Simulation summary

Formula; System; Functional; Remark; Energy difference between the two polarisation directions (upward minus downward) [J m-2]
short-circuited Mo(110)/Pca2_1-ZrO₂(001)/Mo(110) heterostructure; 8 cation planes thick, bcc Mo strained to fit the film, abrupt single-domain model, polarization counted from cubic fluorite, with 1 O added for each outermost cation at its top interface; r²SCAN+rVV10; "not checked against measurements; an energy is sensitive to the k-mesh"; -0.34
short-circuited W(110)/Pca2_1-ZrO₂(001)/W(110) heterostructure; 8 cation planes thick, bcc W strained to fit the film, abrupt single-domain model, polarization counted from cubic fluorite, with 1/2 O removed and 1/2 N added for each outermost cation at its top interface; PBEsol with a finer k-mesh on r²SCAN+rVV10 geometries; not checked against measurements; -0.01
a shorted capacitor of polar (Pca21) Hf0.5Zr0.5O2 (001) between Ti-ended TiN(111) electrodes; 8 cation planes thick, ordered alloy, rock-salt TiN strained to fit the film, abrupt single-domain model, polarization counted from cubic fluorite, with W in place of the metal of the electrode's first plane at its top interface; spin-polarized r²SCAN+rVV10 on geometries relaxed without spin; not checked against measurements; -1.30
short-circuited Pt(111)/wurtzite Al₀.₆₇Sc₀.₃₃N(0001)/Pt(111) capacitor; 8 cation planes thick, ordered alloy with zigzag chains of the rarer cation, fcc Pt strained to fit the film, abrupt single-domain model, with Mo in place of the metal of the electrode's first plane at its top interface; spin-polarized r²SCAN+rVV10 on geometries relaxed without spin; "not checked against measurements; an electrode reconstructed"; 2.32
wurtzite-phase Al₀.₆₇Sc₀.₃₃N (0001) layer between two grounded Ti-terminated TiN (111) contacts; 8 cation planes thick, ordered alloy with zigzag chains of the rarer cation, rock-salt TiN strained to fit the film, single domain, with Ga in place of all the outermost cations at its top interface; r²SCAN+rVV10; "not checked against measurements; the electrode is strained by up to 5.6%; an interface reacted"; -1.41